First-principles data

Sr2RuAlO6 [Fm-3m], +1.5% biaxial strain in the (001) plane
functional: LDA (VWN)
remark: not the ground state
magnetization M: 0.18 μB per atom